Calculated properties

formula  space group  system  functional  remark  minimum Xe ion energy to give the threshold recoil (for any lasting damage) [eV]  minimum electron energy to give the threshold recoil (for any lasting damage) [keV]
HfO2  -  recoiling Hf atom, monoclinic baddeleyite structure, axes a < b < c, β = 99°, bonded to 7 O, 192-atom cell at 0 K, kicked along [0.39 -0.19 -1], 57° from pointing at a bonded neighbour, on a line that passes 1.2 Å from the O atom 3.5 Å ahead  r2SCAN molecular dynamics  this method missed its lab check in oxides; may be off, as a trajectory didn't conserve energy well; from the kinematics of one head-on collision with a free atom  42.0  1400
InP  F-43m  primary P recoil, T = 0 K, N = 144 atoms, CN = 4 (In), PKA direction [-0.08 -1 -0.75], 33° off the PKA→In bond vector, impact parameter b = 0.7 Å to P 4.1 Å ahead  r2SCAN molecular dynamics  not checked against measurements; from the kinematics of one head-on collision with a free atom  24.3  180
SiO2  -  primary Si recoil, α-quartz type, 4-fold O coordination, 180 atoms per supercell, 0 K, knock-on about 3° off [10-10], at 50° to the vector to a bonded atom, aimed 1.0 Å wide of the O atom 4.0 Å downrange  r2SCAN molecular dynamics  this method missed its lab check in oxides; from the kinematics of one head-on collision with a free atom  58.9  331